Simulation summary

* alpha-germanium(II) selenide, Mg-for-Ge substitution (Mg_Ge): DD-RSH-CAM distance from the Mg atom to its nearest neighbour, Se (charge 0) 2.58 Å, displacement of the Mg atom from the lattice site (charge 0) 0.47 Å